Simulation summary

crystal	system	functional	force pulling the Cl back (at 10.28 fs) [eV/Å]	force pulling the Cl back (at 22.79 fs) [eV/Å]	force pulling the Cl back (at 38.19 fs) [eV/Å]	force pulling the Cl back (at 55.79 fs) [eV/Å]	force pulling the Cl back (at 79.99 fs) [eV/Å]	force pulling the Cl back (at 108.59 fs) [eV/Å]
Si(100)-(2×1), with one H on each dimer atom, then modified (added HCl: 1.7 per nm²)	recoil ejection of Cl from the surface, kick along the outward normal to the Cl atom, which has 1 Cl-Si bond to the surface and is outermost, 1.18 nm² cell at 0 K, one trajectory after a recoil of 4.899 eV	r2SCAN molecular dynamics	2.58	2.27	1.75	0.99	0.38	0.19